First-principles data

1. AlIn4N5 (space group I-4m2): DFT-HSE06 theoretical largest eigenvalue gap in the neighborhood of the Fermi level 1.036 eV, theoretical E_gap (HOMO-LUMO) 1.036 eV